| formula | system | theory | remark | result |
|---|---|---|---|---|
| Co substituting for Si at the (101) twin boundary in MnP-type NiSi | 0.99 solute atoms per nm² | DFT (LDA) | a lower structure may exist | m_Co, magnetic moment of the Co solute 0.83 μ_B |
| amorphous oxide of In and Zn in the atomic ratio 5:1 | Zn atom (bonded to 5 O at 2.03 to 2.20 Å), defect-free, quenched sample 3 | LAK on r2SCAN geometries | such values missed their lab check; a learned potential made the glass | electric quadrupole interaction constant C_Q(⁶⁷Zn) 18.9 MHz |
| [AsO₂(HPO₄)(OH)]²⁻(aq) | tetrahedral, singlet, ligand bound by 1 phosphoryl O, protonated at phosphoryl O; ligand, in any protonation state: phosphate | ωB97M-V/SMD//B3LYP-D4 with no outer waters | - | Wiberg bond order from arsenic to the ligand's phosphoryl O 0.62; lowest As–oxo Wiberg bond index 1.07; WBI_max(As=O) 1.17; As-OH bond order (Wiberg) 0.72 |
| gas-phase formation of AlH(CH₃)₂ and SiCl(CH₃)₃ from Al(CH₃)₂Cl and SiH(CH₃)₃ via ligand exchange | - | transition-state theory with Eckart tunneling on ωB97M-V//ωB97X-D3(BJ) | not checked against measurements | log₁₀ of the rate coefficient in cm³ molecule⁻¹ s⁻¹ at 100 °C in the high-pressure limit -25.1; log₁₀ of the rate coefficient in cm³ molecule⁻¹ s⁻¹ at 200 °C in the high-pressure limit -23.0; log₁₀ of the rate coefficient in cm³ molecule⁻¹ s⁻¹ at 300 °C in the high-pressure limit -21.7; log₁₀ of the rate coefficient in cm³ molecule⁻¹ s⁻¹ at 400 °C in the high-pressure limit -20.7 |
| reaction ScI₂* + H* → ScI* + HI* on Sc/Si-terminated ScSi(010) (axes c < a < b) | - | harmonic transition-state theory on optB88-vdW//rev-vdW-DF2 | the same calculation in rev-vdW-DF2 missed its lab check on barriers; close to its periodic image, so may depend on the cell's size; a lower minimum lies just before the saddle; no saddle, and the path may rise further | common logarithm of the rate constant of the forward reaction in s⁻¹ per site, at 200 °C and unit coverages -19.7; common logarithm of the rate constant of the forward reaction in s⁻¹ per site, at 300 °C and unit coverages -13.7; common logarithm of the rate constant of the forward reaction in s⁻¹ per site, at 400 °C and unit coverages -9.6 |
| W/o-Hf₀.₅Zr₀.₅O₂/W stack in short circuit ((001)-oriented Pca2_1 film, (110)-oriented metal) | 8 cation planes thick, ordered alloy, bcc W strained to fit the film, abrupt single-domain model, polarization counted from cubic fluorite, with Ti in place of the metal of the electrode's first plane at its top interface, at the bottom electrode | TASK on r2SCAN+rVV10 geometries | the same calculation in r2SCAN+rVV10 missed its lab check; a band edge is near the Fermi level in r2SCAN+rVV10, so carriers may spill into the film; electrons in the film probably pin an interface's barrier; includes any change in the interface's bonding | switching-induced shift of the electron injection barrier (P away from minus toward the electrode) -0.76 eV |
| 3-atom Sb cluster on the hydroxylated m-HfO₂ (1̄11) surface, with terminal and bridging OH coverages of 2.3 and 2.3 nm⁻² | unreacted with the surface | DFT (PBEsol) | the same calculation in r2SCAN+rVV10 missed its lab check | total energy difference, heaped or upright configuration minus flat-lying configuration 0.04 eV |
| a-InGaZnO (In:Ga:Zn = 1:1:4) | O atom (neighbours Zn at 1.97 Å (which has 4 O), Zn at 2.00 Å (4 O), Zn at 2.05 Å (4 O), Zn at 2.16 Å (3 O); 2.59 Å from the defect) at an O vacancy with one H 2.1 Å away (charge -1; as H on metal; the missing O was bonded to 1 Ga and 2 Zn; the metals nearest to the vacant site are Ga at 1.5 Å, Zn at 1.6 Å, Zn at 1.9 Å, Ga at 3.3 Å and Zn at 3.4 Å) | DFT (r2SCAN) | such values missed their lab check; a learned potential made the glass; it may ionize in a larger cell; metals trap two of the electrons, and in HSE06 such forms are almost never as stable as charge +1 | C_Q(¹⁷O) 3.29 MHz; ηQ 0.81 |